Crystal, Symmetry, Case, Functional, Remark, Result, measured
MoNi₂Zn, P4/mmm, -, PET-OMat-S (machine-learned potential), -, volume 12.6 Å³/atom, -
YC₂, P6/mmm, at the lattice parameters of YB₂, GGA-PBEsol, -, mean distance to the nearest neighbour 2.154 Å; mean distance from the C site to its 3 nearest neighbours 1.889 Å, -
VFeCoIn, F-43m, -, DFT-LDA, not the ground state, density of states within about 0.2 eV of the Fermi level 1.005 states/eV per atom; mean Fermi velocity 1.332 10⁵ m/s; spin polarisation near the Fermi level 60.11 %; largest spin moment on one atom 0.520 μB, -
In₅Ga₂P₅As₂, R3m, under 2 GPa, PET-OMat-S (machine-learned potential), -, lowest optical phonon at the zone centre (negative if imaginary) 28.83 cm⁻¹, -
BaSrPdPtH8, Cm, -, DFT-LDA, doubtful: it includes the strain energy of another functional's geometry, formation energy -0.58 eV/atom, -
PdNiSn₄, P4/mmm, -, GGA-PBEsol, -, elastic constant C33 129.7 GPa; elastic constant C44 24.31 GPa; Poisson's ratio (Hill average) 0.348; longitudinal speed of sound in a polycrystal 3.890 km/s; transverse speed of sound in a polycrystal 1.876 km/s; elastic Debye temperature 223.3 K, -
NiAl₇, Fm-3m, -, r2SCAN meta-GGA, -, electron-phonon coupling constant λ 0.480; electrons' mean free path at 300 K 9.148 nm, -
Sc₃Bi₂S, C2/m, -, BEEF-vdW, -, volume 24.5 Å³/atom, -
wurtz-stannite MgCu₂SiS₄, -, -, r2SCAN meta-GGA, -, formation energy -0.87 eV/atom, -
t-ZrO₂, -, -, r2SCAN meta-GGA, -, lowest optical phonon at the zone centre (negative if imaginary) 102.2 cm⁻¹; mean lattice thermal conductivity at 300 K 5.652 W/(m K); lattice thermal conductivity across the c axis at 300 K 6.291 W/(m K); lattice thermal conductivity along the c axis at 300 K 4.372 W/(m K); mean lattice thermal conductivity at 300 K with a single isotope of each element 5.672 W/(m K), "thermal conductivity = 3 W/(m K) (tetragonal (Y-TZP), ceramic, yttria-stabilised), thermal conductivity = 2.3 W/(m K) (TZP ceramic)"
Ag₂ScGaSSe₃, P1, -, HSE06 hybrid DFT, -, theoretical smallest direct gap 2.619 eV, -
MnAu₅, Cmmm, -, HSE06 hybrid DFT, -, density of states within about 0.2 eV of the Fermi level 0.274 states/eV per atom; spin polarisation near the Fermi level -13.86 %; largest spin moment on one atom 4.614 μB, -
TaCu₂Al, P4/mmm, -, HSE06 hybrid DFT, -, lowest optical phonon at the zone centre (negative if imaginary) 133.7 cm⁻¹, -
ScAlSi₂O₇, C2, -, MACE-MPA-0 (machine-learned potential), -, lowest optical phonon at the zone centre (negative if imaginary) 104.5 cm⁻¹, -
MgTiIrIn, F-43m, -, N12, without LO-TO splitting, highest zone-center phonon frequency 306 cm-1, -
AuAgCl₆, P312, -, GGA-PBEsol, -, volume 22.7 Å³/atom, -